{"formula": "TiNiAl2", "sg": "No. 156", "xc": "HSE06", "density of states within about 0.4 eV of the Fermi level [states/eV per atom]": 0.360}